DFT results

PBEsol predicts that LaHf [Pm-3m] has an energy of formation of 0.35 eV per atom.